Computed values

Ga,Sc-codoped polar orthorhombic (Pca2_1) Hf0.5Zr0.5O2 with Ga on 3.12% and Sc on 3.12% of the cation sites and compensating vacancies on 1.56% of the O sites, no applied stress, random alloy modelled by one Hf15Zr15GaScO63 SQS, single-domain, axis convention: 1 the longest axis, 3 parallel to P on the fluorite-referenced branch / r²SCAN+rVV10 (remark: not checked against measurements) / piezoelectric constant d33: -1.8 pm/V / piezoelectric constant d31: -2.3 pm/V / piezoelectric constant d32: -2.4 pm/V / piezoelectric constant d15: -2.6 pm/V / piezoelectric constant d24: 9.4 pm/V / piezoelectric constant d33,f of a clamped film (along c): -3.29 pm/V
Cu (Fm-3m), substitutional Co-Mn pair (both on Cu sites), 108-site cell, d = 2.56 Å (sites 2.53 Å apart), 4 host neighbours in common, FM-aligned moments / r²SCAN (remark: this method missed its lab check on indium's pairs in Cu and Ag; a lower filling of the d orbitals may be missing) / binding energy (positive if they attract): 0.046 eV
beta-Ga2O3 (C2/m), As on Ga's site, on the Ga site with 6 O neighbours at a mean 2.00 Å, net spin 1 μB at charge +1 and 0 μB at charge 0, in a metastable form at charge +1 / HSE (remark: one charge is never the lowest (negative U); such values missed their lab check) / relaxation energy (charge +1, from the geometry of charge 0): 1.25 eV / Huang Rhys factor (charge +1, from the geometry of charge 0): 28 / effective phonon energy (charge +1, along the +1/0 configuration coordinate): 39 meV / relaxation energy (charge 0, from the geometry of charge +1): 1.25 eV / Huang Rhys factor (charge 0, from the geometry of charge +1): 30 / effective phonon energy (charge 0, along the +1/0 configuration coordinate): 36 meV
a-InZnO (In:Zn = 1:3), O atom (bonded to 1 In and 3 Zn; to 1 In and 4 Zn without the defect; 3.22 Å from the defect) at an O vacancy with one H 3.9 Å away (charge -1; as H on metal; the missing O was bonded to 1 In and 3 Zn; the metals nearest to the vacant site are Zn at 1.5 Å, Zn at 1.7 Å, Zn at 1.8 Å, Zn at 2.6 Å and Zn at 2.9 Å) / LAK on r²SCAN geometries (remark: such values missed their lab check; a learned potential made the glass; metals trap two of the electrons, and in HSE06 such forms are almost never as stable as charge +1) / quadrupole coupling C_Q of ¹⁷O: -3.28 MHz
α-quartz SiO2 (P3_221), N atom occupying an O lattice site next to Li in an interstitial position (N_O–Li_i), overall spin moment 1 μB when the defect charge is -1, 0 μB when it is -2, metastable arrangement when it is -2 / HISS (remark: one charge is never the lowest (negative U); a lower electronic state was found; the pair isn't bound at some charges; such values missed their lab check) / relaxation energy (charge -1, from the geometry of charge -2): 2.48 eV / Huang Rhys factor (charge -1, from the geometry of charge -2): 81 / effective phonon energy (charge -1, along the -1/-2 configuration coordinate): 28 meV / relaxation energy (charge -2, from the geometry of charge -1): 2.27 eV / Huang Rhys factor (charge -2, from the geometry of charge -1): 47 / effective phonon energy (charge -2, along the -1/-2 configuration coordinate): 43 meV
aqueous-phase Si–N bond cleavage of Si(OSiH3)2(NH2)–NHSiH3 (silicon oxynitride cluster) involving two HF, microsolvated by 3 additional H2O, c(preassociated etchant) = 1 mol/L, associative path / ωB97M-V/C-PCM//B3LYP-D4 (remark: this method missed its lab check) / Gibbs energy of the reactant complex relative to the separated reactants (25 °C): 9.9 kJ/mol / Gibbs energy of the first transition state relative to the separated reactants (Si-F forms and H transfer, 25 °C): 14.0 kJ/mol / Gibbs energy of the first intermediate relative to the separated reactants (adduct, 25 °C): -21.4 kJ/mol / Gibbs energy of the second transition state relative to the separated reactants (2 H transfers, 25 °C): -1.1 kJ/mol / Gibbs energy of the second intermediate relative to the separated reactants (adduct, 25 °C): -10.3 kJ/mol / Gibbs energy of the third intermediate relative to the separated reactants (adduct, 25 °C): -74.8 kJ/mol
Zn/Zr co-substituted AlN in the layered hexagonal phase, kept flat, with cation-site fractions of 16.7% and 16.7%, respectively, in-plane lattice fixed to that of wurtzite (0001) at 0% biaxial strain, one Al32Zn8Zr8N48 special quasirandom structure / r²SCAN+rVV10 (remark: not checked against measurements) / energy relative to the wurtzite film: 312.3 meV per formula unit
bare (110)-oriented molybdenum surface, surface Mo atom (bonded to 10 Mo, and to Si of the adsorbate; 0.1 Å above the adsorbate-free surface's top heavy atom) beside reacted SiI4 (split into Si (on Mo) and 4 × I (on Mo)), θ = 0.89 nm⁻² / PBEsol ΔSCF on r²SCAN+rVV10 geometries (remark: its lab check passed, but had no case like this; other products may be lower) / core-level Mo 3d5/2 binding energy (from the Fermi level, calibrated to one measured line): 227.77 eV / core-level Mo 3d5/2 binding-energy shift (relative to the substrate's own line): -0.12 eV
amorphous Ga-Zn oxide (Ga:Zn = 1:1), Ga atom (bonded to 5 O; 3.63 Å from the defect) at interstitial H (charge -1; as H on metal; nearest metals Zn at 1.6 Å, Zn at 2.0 Å, Zn at 3.2 Å, Ga at 3.2 Å and Zn at 3.5 Å) / LAK on r²SCAN geometries (remark: such values missed their lab check; a learned potential made the glass; usually not the lowest form at this charge; the sign means little, as η is near 1) / quadrupole coupling C_Q of ⁷¹Ga: -16.5 MHz
surface reaction CF2CCHC(CF2)O* → CFCCHC(CF2)O* + F* over θ-CuAl2(101) (Al/Cu termination) / rev-vdW-DF2 / C-F distance in the transition state (breaking bond): 1.62 Å / magnitude of the transition state's imaginary frequency (rigid slab): 110 cm-1 / net Bader charge on the adsorbate in the transition state: -2.85 e / zero-point correction to the forward barrier: -0.06 eV
C dangling bond (three Si back bonds) near the interface of SiO2 with the polar faces of 4H-SiC, 0.8 Å into the 4H-SiC from interface 2, the C face, (000-1), of 4H-SiC against SiO2, total charge 0, reaction: C-H + NH3 → C-NH2 + H2 / HISS (remark: one path at one site in one model; an end point may not be fully relaxed; not checked against measurements) / forward barrier: 5.23 eV / reverse barrier: 3.47 eV / reaction energy (final less initial state): 1.76 eV
bare (0001)-oriented ruthenium surface, C atom (in CO; bonded to O, and to Ru of the surface) of the adsorbed product of the step W(CO)6 → W(CO)5* + CO*, θ = 0.99 nm⁻² / r²SCAN on r²SCAN+rVV10 geometries (remark: the product may have lower forms) / Bader charge of C (ground state): 0.91 e / Bader charge of C (with the core hole, counting its charge): 0.22 e / adsorbate's gain of Bader electrons with the core hole (which overstates the charge transfer): 1.11